At the ωB97M-V//ωB97X-D3(BJ) level, gaseous GaOF (name: fluorooxogallium) shows a Ga 4s share of the extra electron's orbital in the relaxed anion of 42 %, a O 2p share of the extra electron's orbital in the relaxed anion of 24 %, a Ga 4p share of the extra electron's orbital in the relaxed anion of 16 %, a F 2p share of the extra electron's orbital in the relaxed anion of 8 %, a share of the extra electron's orbital in the relaxed anion that lies outside the free atoms' occupied shells of 9 % and a root-mean-square radius of the extra electron's orbital in the relaxed anion of 1.9 Å.
At the ωB97M-V//ωB97X-D3(BJ) level, gaseous Ga(O)Me (name: methyloxogallium) shows a Ga 4s share of the extra electron's orbital in the relaxed anion of 26 %, a Ga 4p share of the extra electron's orbital in the relaxed anion of 24 %, a O 2p share of the extra electron's orbital in the relaxed anion of 21 %, a C 2p share of the extra electron's orbital in the relaxed anion of 10 %, a C 2s share of the extra electron's orbital in the relaxed anion of 4 % and a share of the extra electron's orbital in the relaxed anion that lies outside the free atoms' occupied shells of 13 %.